At the collision-limit rate theory on PBE0-D3(BJ)//ωB97X-D3(BJ) level, Mo(CH3O)2Cl2 + CH3OH → Mo(CH3O)3Cl + HCl (gas-phase protonolysis) (remark: the same calculation in ωB97M-V missed its lab check on rates; no saddle was found, and the real rate may be far lower) shows an upper limit to log₁₀ k at 100 °C (high-pressure limit, k in cm³ molecule⁻¹ s⁻¹) of -14.5, an upper limit to log₁₀ k at 200 °C (high-pressure limit, k in cm³ molecule⁻¹ s⁻¹) of -13.7, an upper limit to log₁₀ k at 300 °C (high-pressure limit, k in cm³ molecule⁻¹ s⁻¹) of -13.2 and an upper limit to log₁₀ k at 400 °C (high-pressure limit, k in cm³ molecule⁻¹ s⁻¹) of -12.8. According to collision-limit rate theory on PBE0-D3(BJ)//ωB97X-D3(BJ), the gas-phase protolysis Sc(NH2)2Cl + NH3 → Sc(NH2)3 + HCl (remark: the same calculation in ωB97M-V missed its lab check on rates; no saddle was found, and the real rate may be far lower; the pair may be trapped as a complex) has an upper limit to log₁₀ k at 100 °C (high-pressure limit, k in cm³ molecule⁻¹ s⁻¹) of -27.2, an upper limit to log₁₀ k at 200 °C (high-pressure limit, k in cm³ molecule⁻¹ s⁻¹) of -23.4, an upper limit to log₁₀ k at 300 °C (high-pressure limit, k in cm³ molecule⁻¹ s⁻¹) of -20.9 and an upper limit to log₁₀ k at 400 °C (high-pressure limit, k in cm³ molecule⁻¹ s⁻¹) of -19.1.